Computed values

Within r²SCAN ΔSCF on r²SCAN+rVV10 geometries, a surface Ga atom (bonded to H and 3 O; 0.1 Å above the adsorbate-free surface's top heavy atom) beside reacted H2 (split into H (on Ga) and H (on O)) on bare β-Ga2O3(010) (coverage 0.73 per nm²) (remark: its lab check passed, but had no case like this; the surface is metastable, as it has a lower form; its calibration, in a metal, may not carry over; other products may be lower) is found to have a binding energy Eb of the gallium 2p3/2 level with respect to the vacuum level of the surface without adsorbates (calibrated to one measured line) of 1122.35 eV.

A Ga atom (in C2H6Ga; bonded to 2 C, and to 2 O of the surface) of the adsorbed product of the step O-H* + GaMe3 → O-GaMe2* + CH4 on hydroxylated monoclinic HfO2(-111), with 2.3 terminal OH, 2.3 bridging OH and 2.3 H2O per nm² (coverage 0.76 per nm²) was studied in r²SCAN ΔSCF on r²SCAN+rVV10 geometries (remark: its lab check passed, but had no case like this; its calibration, in a metal, may not carry over; the product may have lower forms), where its binding energy Eb of the gallium 2p3/2 level with respect to the vacuum level of the surface without adsorbates (calibrated to one measured line) equals 1121.84 eV.